{"formula": "Pb3 Se1 Te2", "sg": "P-1, no. 2", "case": "neutral Te vacancy defect (site 2 of 3), 24 atoms/cell", "xc": "hybrid DFT (HSE06)", "computed HOMO-LUMO energy gap ΔE_HL [eV]": 0.146}
{"formula": "(11-20) Cs2 S3 Te1 Y2 surface", "sg": "P3m1, no. 156", "case": "slab thickness = 6.2 Å", "xc": "DFT (r2SCAN)", "E_vac − E_VBM [eV]": 3.86}
{"formula": "(11-20) Al2 Cu1 Ru3 surface", "sg": "P-3m1, no. 164", "case": "slab thickness = 6.3 Å", "xc": "WC", "computed band gap [eV]": 0.00}
{"formula": "Ba3Ag4Sn2", "sg": "C2/m", "case": "(001) surface, 9.3 Å film", "xc": "hybrid DFT (HSE06)", "work function φ [eV]": 3.52}
{"formula": "Al2 In1 Ir3", "sg": "P4/mmm, no. 123", "case": "neutral interstitial N atom, 24 atoms/cell", "xc": "DFT (PBEsol)", "electronic density of states near the Fermi level (within about 0.4 eV) [states/eV per atom]": 0.283}
{"formula": "Ba1 Ga4 Pd3", "sg": "P4/mmm, no. 123", "case": "Au-for-Pd substitution (8-fold site), Au doping level: 16.7%", "xc": "WC", "electronic density of states near the Fermi level (within about 0.4 eV) [states/eV per atom]": 0.443}
{"formula": "(110) Heusler NbNi2Sn surface", "case": "slab thickness = 6.5 Å", "xc": "DFT-LDA", "remark": "doubtful: it includes the strain energy of another functional's geometry", "E_surf [J m⁻²]": 1.80}
{"formula": "Fe4 Ga1 V2 W1", "sg": "Pmmm, no. 47", "xc": "DFT-LDA", "remark": "doubtful: the run may have ended in a false, metastable or unconverged electronic or spin state", "electronic density of states near the Fermi level (within about 0.4 eV) [states/eV per atom]": 1.632, "maximum local spin moment [μ_B]": 0.000}